Computed values

CoWSi$_2$ (space group P4/mmm) | GGA-PBE | calculated density 9.744 g/cc | mean distance to the closest neighbouring atom 2.548 Å | unit-cell edge length a 4.143 Å | cell length c 2.968 Å | average of the 12 shortest interatomic distances from the W site 2.675 Å
CdZnSnO$_4$ (space group Imma), -4.5% [100] uniaxial strain | GGA-PBEsol | longest Zn–X distance (X = first-shell neighbor) 2.049 Å | average lateral strain 1.341 %